Simulation summary

* Hf2TaNbC4 (R-3m), Ta_{Nb}⁰ center, 32-atom supercell: HSE06 N(E) within ~0.4 eV of EF 0.241 states/eV per atom
* Ti2PtSi2 (P4/mbm), (1 0 0)-oriented surface, 6.2 Å thin film: r2SCAN N(E) within ~0.2 eV of EF 0.598 states/eV per atom